Simulation summary

compound & symmetry & system & theory & remark & transition level above valence band (+2/+1) [eV] & transition level below conduction band (+2/+1) [eV] \\
\hline
O1 Se1 Th1 & #129 & Se vacancy & DD-RSH-CAM & further charges may be stable & 1.71 & 0.06 \\